First-principles data

an isolated pair of neutral Tc and I atoms, lowest electronic state found, relative to the separate atoms
functional: scalar-relativistic PBE0
remark: not checked against measurements
E_int at R = 0.35 Å: 8702.6 eV
E_int at R = 0.4 Å: 5994.7 eV
E_int at R = 0.45 Å: 4323.5 eV
E_int at R = 0.5 Å: 3218.4 eV
E_int at R = 0.6 Å: 1843.7 eV
E_int at R = 0.7 Å: 1064.9 eV